CH₄* → CH₃* + H* step on an Mo(110) surface pre-dosed with 5.3 CH₃ per nm², supercell area of 1.12 nm² | harmonic transition-state theory on rev-vdW-DF2 (remark: this method missed its lab check on clean surfaces' barriers; the barrier may be too high, as the path starts above the reactants' lowest state) | decadic logarithm of the forward rate coefficient in s⁻¹ at 200 °C 0.5 | decadic logarithm of the forward rate coefficient in s⁻¹ at 300 °C 2.2 | decadic logarithm of the forward rate coefficient in s⁻¹ at 400 °C 3.4 | log10 of the reverse rate constant in s⁻¹ at 300 °C, per site at unit coverages 4.6 | log10(sr) at 300 °C, with sr the reactive sticking coefficient without blocking by the layer -9.3
dissociation of adsorbed SiHI₃ into adsorbed SiHI₂ and adsorbed I on the Si-terminated (021) surface of C49-TiSi₂ (indexed with a < c < b) | harmonic transition-state theory on RPBE//rev-vdW-DF2 (remark: the saddle is mainly another motion than the bond's breaking; the reactant is unbound in this method, so this means little) | decadic logarithm of the forward rate coefficient in s⁻¹ at 200 °C 10.2 | decadic logarithm of the forward rate coefficient in s⁻¹ at 300 °C 10.6 | decadic logarithm of the forward rate coefficient in s⁻¹ at 400 °C 10.9